rev-vdW-DF2 predicts that NbCl5 adsorbed on H-precovered (9.8 nm⁻²) Si-terminated NbSi2(10-12) (simulation cell of 1.53 nm² in the surface plane) (remark: this method missed its lab check on clean surfaces; the surface itself rearranges; the layer rearranges into a higher form than its reference, and a lower one may exist) has an adsorption energy E_ads (negative = bound) of -1.52 eV.
DFT (r2SCAN) gives an excess helium atom in a-Ti35Al15N50 (in one cell, at the highest saddle of the easiest endless path, with nearby atoms N 1.95, N 2.04, Ti 2.18, Ti 2.27, Ti 2.60 Å away) (remark: a learned potential made the glass) an imaginary vibrational frequency of He in the fixed host, lowest of three modes of 154 cm^-1, a frequency of the second-lowest of the three helium vibrational modes with the host held fixed of 277 cm^-1 and a highest of the three normal-mode frequencies of helium in a rigid host of 955 cm^-1.
ωB97M-V/C-PCM//B3LYP-D4 with no outer waters and a literature proton hydration energy gives the aqueous redox pair [Cu(H2P2O7)(H2O)5] / [Cu(H2P2O7)(H2O)2]⁻ + 3 H2O (ligand, in any protonation state: pyrophosphate) (remark: the same calculation in ωB97M-V/SMD missed its lab check) a standard redox potential (vs. SHE) of 0.48 V.
PBEsol ΔSCF on HSE06 geometries predicts that a Hf atom (bonded to 6 O at 1.97 to 2.20 Å; 4.9 Å into the amorphous HfO2 from the SiO2/HfO2 interface nearest the channel's upper face) in a stack of HfO2/SiO2 on Si(001) (remark: atoms' shifts narrowly missed their lab check; one small model of the interface; a final state kept from drawing electrons into an empty level; the frozen core made Hf's shifts 21% too large in test molecules) has a Hf 4f CLS vs. mean BE inside a-HfO2 of 0.05 eV, a Hf 4f BE shift due to initial-state effects, relative to the average BE inside the a-HfO2 layer of 0.06 eV and a Hf 4f final-state shift vs. the mean BE inside the a-HfO2 layer of -0.01 eV.
harmonic transition-state theory on r2SCAN+rVV10//rev-vdW-DF2 predicts that the reaction AlH(CH3)2* → AlH(CH3)* + CH3* on Al/Ni-terminated NiAl(110) precovered with 3.0 (EtCp) per nm² (simulation cell of 1.64 nm² in the surface plane) (remark: the same calculation in rev-vdW-DF2 missed its lab check on clean surfaces' barriers; the saddle has no imaginary mode on a rigid slab) has a log10 k_f(200 °C) in s⁻¹ of 7.7, a log10 k_f(300 °C) in s⁻¹ of 8.6 and a log10 k_f(400 °C) in s⁻¹ of 9.2.
hybrid DFT (HSE06) predicts that oxygen vacancy near the interface of germanium (001) with HfO2 (4.4 Å into the amorphous HfO2 from interface 2, the lower (001) face of Ge against HfO2, at a site bonded to 3 Hf, Fermi level at the VBM of Ge, against O2 molecules) (remark: one site in one model; a lower structure may be missing; not checked against measurements) has an E_f (q = +2) of 2.61 eV.
hybrid DFT (HSE06) gives a nitrogen atom occupying an oxygen lattice site (NO) in HfZrO4 [Pc] (O position, neighbour shell 2 Hf + 1 Zr averaging 2.11 Å, spin moment 1 μB at q = +2, 0 μB at q = +1, metastable at q = +2) a mass-weighted structural difference ΔQ = (Σ m_i ΔR_i²)^½ between charge states +2 and +1 of 2.95 amu^½ Å and a largest atom displacement on changing charge state, +2/+1 of 0.24 Å.
rev-vdW-DF2 gives the band of the bend of OH bonded to Hf and Si (the lower in wavenumber of 2 such; one mode per cell) at the reacting site before the step Hf-O-H* + GaMe3 → Hf-O-GaMe2* + CH4 (earlier: HfCl4 binds at O-H and loses Cl as HCl, then H2O replaces the grafted group's Cl with OH, releasing HCl (three times)) on hydroxylated α-cristobalite SiO2(101) (single silanols, 4.9 OH/nm²) (lateral cell size 1.6 nm²) (remark: such values missed their lab check in r2SCAN+rVV10; less sure, as it couples to atoms that were held) a harmonic frequency of 499 cm^-1.
LAK on r2SCAN geometries predicts that an O atom (neighbours Zn at 1.88 Å (which has 3 O), In at 2.06 Å (4 O), In at 2.12 Å (5 O); 2.43 Å from the defect) at an O vacancy (charge +2; the missing O was bonded to 3 In and 1 Ga; nearest metals In at 2.4 Å, In at 2.5 Å, Ga at 2.6 Å, In at 2.8 Å and Zn at 3.4 Å) in amorphous multicomponent oxide with In, Ga and Zn cations in a mole ratio of 5:1:6 (remark: such values missed their lab check; a learned potential made the glass) has a C_Q (e²qQ/h) of ¹⁷O of 4.15 MHz and a η (EFG) of 0.11.
transition-state theory on ωB97M-V//r2SCAN+rVV10 predicts that the reaction H* + H* → H2(g) (recombinative desorption) at two bonded surface atoms (Ga-H and As-H) on otherwise adsorbate-free GaAs(110) slab with an applied in-plane strain of −3.0% (1.27 nm² slab cell) (remark: r2SCAN+rVV10 missed its lab check on barriers; a higher saddle may lie on the way) has a log₁₀ of the first-order rate constant for barrier crossing at 400 °C, in s⁻¹ of 1.7, a log₁₀ of the first-order rate constant for barrier crossing at 550 °C, in s⁻¹ of 3.8 and a log₁₀ of the first-order rate constant for barrier crossing at 700 °C, in s⁻¹ of 5.2.
PW6B95-D3(BJ)//ωB97X-D3(BJ) predicts that the gas-phase protolysis Co(CH2CHCH2)(CO)3 + H2O2 → Co(OOH)(CO)3 + CH3CHCH2 (remark: the same calculation in ωB97M-V missed its lab check on activation energies) has a ΔH‡(298 K) relative to separated reactants on the singlet surface of 86.4 kJ/mol.
DFT (r2SCAN) predicts that an O atom (bonded to 1 Ga and 2 Zn; 3.84 Å from the defect) at interstitial H (charge +1; as a hydroxyl; nearest metals Zn at 2.4 Å, In at 2.5 Å, Zn at 2.6 Å, Ga at 2.8 Å and Zn at 3.5 Å) in amorphous multicomponent oxide with In, Ga and Zn cations in a mole ratio of 1:3:2 (remark: such values missed their lab check; a learned potential made the glass) has a C_Q (e²qQ/h) of ¹⁷O of 4.42 MHz and a η (EFG) of 0.38.
DD-PBE0 on HSE06 geometries gives a carbon atom occupying an oxygen lattice site adjacent to a carbon atom occupying an oxygen lattice site (CO–CO) in monoclinic ZrO2 (charge +1, spin 1/2, on the O site with 3 Zr at a mean 2.09 Å and the O site with 3 Zr at a mean 2.09 Å, about C1 symmetry, nucleus: Zr with 5 O at 2.09 to 2.20 Å and 2 C at 2.24 to 2.33 Å, 2.33 Å from the atom with the most spin) a site spin magnetisation (Voronoi-cell integration) of 0.192 electrons.
HSE06 on r2SCAN+rVV10 geometries predicts that a perovskite BaZrO3 supercell of 8 formula units with 2 Ba replaced by Bi and another 1 Ba removed (lowest-energy config. found, stress = 0, SG P4mm) (remark: not checked against measurements) has a calculated E_g of 5.00 eV.
r2SCAN+rVV10 with HSE06 band edges gives a bismuth atom occupying a sulfur lattice site (BiS) in stibnite Sb2S3 (Wyckoff position 4c, coordinated by 3 Sb at an average distance of 2.75 Å) (remark: spin-orbit coupling matters here, and is left out; this method missed its lab check) a transition level (+5/+3) above E_v of 0.48 eV and a transition level (+5/+3) below E_c of 1.34 eV.
PBEsol on HSE06 geometries predicts that an aluminum atom occupying an indium lattice site adjacent to a nitrogen atom occupying an oxygen lattice site (AlIn–NO) in bixbyite In2O3 [Ia-3] (charge 0, spin 1/2, on the In site with 6 O at a mean 2.18 Å, about C1 symmetry, nucleus: In with 1 N at 2.16 Å and 5 O at 2.16 to 2.24 Å, 2.16 Å from the atom with the most spin) (remark: the isotropic part lacks core polarization) has an isotropic part of the ¹¹⁵In hyperfine interaction of -205 MHz and an anisotropic ¹¹⁵In hyperfine interaction constant b (A∥ = a + 2b) of -0.47 MHz.
HSE06 on r2SCAN geometries gives a Ga atom (bonded to 4 O; 2.31 Å from the defect) at interstitial H (charge +1; as a hydroxyl; nearest metals Ga at 2.3 Å, In at 2.4 Å, Ga at 2.5 Å, In at 2.7 Å and Ga at 2.8 Å) in amorphous ternary oxide containing indium and gallium in a mole ratio of 1 to 5 (remark: such values missed their lab check; a learned potential made the glass) a ⁷¹Ga quadrupole coupling constant (C_Q) of 28.0 MHz.
PBEsol on r2SCAN geometries gives vacancy-assisted gallium migration in RhAl [Pm-3m] (substitutional on the Al site, paired with V_Al) (remark: not checked against measurements; activation energies built on it missed their lab check) a migration energy for three-dimensional diffusion of 2.14 eV and a highest transition-state energy among the impurity hops, referenced to the ground-state impurity–vacancy complex of 1.79 eV.
r2SCAN on HSE06 geometries gives an yttrium atom occupying an aluminum lattice site adjacent to a zirconium atom occupying an aluminum lattice site (YAl–ZrAl) in AlN (charge -1, spin 1, about Cs symmetry, nucleus: Al with 4 N at 1.80 to 1.92 Å, 3.23 Å from the atom with the most spin, mean of 2 alike) (remark: sensitive to the k-mesh; the isotropic part lacks core polarization) a ²⁷Al Fermi contact coupling A_iso of 10.3 MHz and a ²⁷Al anisotropic hyperfine constant b (A∥ = a + 2b) of 0.65 MHz.
hybrid DFT (HSE06) predicts that a vanadium atom occupying a cadmium lattice site in wurtzite CdSe [P6_3mc] (remark: this method missed its lab check) has a most positive thermodynamically stable charge state of 1 e and a lowest stable defect charge state of 0.00 e.
PW6B95-D3(BJ)//ωB97X-D3(BJ) predicts that the initial complex formed between Ta(OH)3Br2 and H2O in the gas phase before protolytic cleavage to Ta(OH)4Br and HBr (singlet spin state) (remark: not checked against measurements) has an enthalpy change from the free reactants at 298 K of -60.3 kJ/mol.
r2SCAN+rVV10 on rescaled rev-vdW-DF2 geometries predicts that Pd substituting for one Ir atom at a depth of 4.4 Å in Al/Ir-terminated IrAl(110) (remark: the same calculation in rev-vdW-DF2 missed its lab check on pure metals) has a substitutional formation energy E_form (Pd supplied by solid palladium, Ir removed to solid iridium) of 0.59 eV.
HISS gives near-interface oxygen vacancy in a-La2O3/a-SiO2 (d = 1.5 Å into a-La2O3 from interface 2, 4 La nearest neighbors, E_F − E_V(a-La2O3) = 0, O2-molecule chemical potential) (remark: one site in one model; not converged with the cell's size; not checked against measurements) an E_f (q = 0) of 6.42 eV.
a collision-limit estimate on PBE0-D3(BJ) with Lindemann falloff predicts that the gas-phase reaction CH2CHNCCH2 → CH2CN + CH2CH (remark: not checked against measurements) has an upper-limit log10 k (k in s⁻¹) at 300 °C with 100 Pa of N2 as bath gas of -7.7.